At the vdW-DF-cx level, ZrNb₂W (space group P4/mmm, no. 123) shows a cell volume per atom of 18.1 Å³/atom.
At the DFT-HSE06 level, ScInS₂ (space group P6₃/mmc, no. 194) shows a cell volume per atom of 22.6 Å³/atom.
At the DFT (LDA) level, Y₂C₃N₆ (space group C2/m, no. 12) ((001) plane strained biaxially by -3%) shows a cell volume per atom of 11.5 Å³/atom.
According to DFT-r2SCAN, BaPbF₄ (space group P4/mmm, no. 123) has a cell volume per atom of 18.5 Å³/atom.